First-principles data

At the r2SCAN molecular dynamics level, the recoil ejection of O from the surface of rearranged form of α-cristobalite SiO2(101) with NH2 (O sitting 2.29 Å below the top atom, 2-fold coordinated to substrate Si, one run after a 12.33 eV kick straight out along the normal, lateral cell area 1.63 nm², 0 K) shows a magnetic moment within the O's atomic spheres (at 56.78 fs) of 1.46 μB, a magnetic moment within the O's atomic spheres (at 70.28 fs) of 1.55 μB and a magnetic moment within the O's atomic spheres (at 83.78 fs) of 1.54 μB. According to r2SCAN molecular dynamics, the recoil ejection of O from the surface of fluorinated monoclinic HfO2(001), with 7.6 bridging F per nm² (O sitting 0.21 Å below the top atom, 2-fold coordinated to substrate Hf, one run after a 10.74 eV kick straight out along the normal, lateral cell area 1.06 nm², 0 K) has a magnetic moment within the O's atomic spheres (at 4.87 fs) of 0.00 μB, a magnetic moment within the O's atomic spheres (at 10.62 fs) of 0.00 μB, a magnetic moment within the O's atomic spheres (at 16.82 fs) of 0.64 μB, a magnetic moment within the O's atomic spheres (at 26.09 fs) of 1.08 μB, a magnetic moment within the O's atomic spheres (at 37.24 fs) of 1.20 μB and a magnetic moment within the O's atomic spheres (at 50.46 fs) of 1.30 μB. At the r2SCAN molecular dynamics level, the recoil ejection of O from the surface of monolayer of MoS2, then modified (added O: 0.7 per nm²) (kick along the outward normal to the O atom, which has 1 O-S bond to the surface and is outermost, 1.40 nm² cell at 0 K, one trajectory after a recoil of 4.231 eV) shows a magnetic moment within the O's atomic spheres (at 8.63 fs) of 0.00 μB, a magnetic moment within the O's atomic spheres (at 27.52 fs) of 1.34 μB, a magnetic moment within the O's atomic spheres (at 48.52 fs) of 1.48 μB and a magnetic moment within the O's atomic spheres (at 72.52 fs) of 1.54 μB. At the r2SCAN molecular dynamics level, the recoil ejection of O from the surface of bare amorphous InGaZnO4 (kick along the outward normal to the O atom, which has 1 O-In and 1 O-Ga bonds to the surface and is outermost, 1.16 nm² cell at 0 K, one trajectory after a recoil of 6.035 eV) (remark: a learned potential made the glass) shows a magnetic moment within the O's atomic spheres (at 6.61 fs) of 0.00 μB, a magnetic moment within the O's atomic spheres (at 15.31 fs) of 0.00 μB, a magnetic moment within the O's atomic spheres (at 27.83 fs) of 1.27 μB, a magnetic moment within the O's atomic spheres (at 44.16 fs) of 1.41 μB and a magnetic moment within the O's atomic spheres (at 62.16 fs) of 1.49 μB.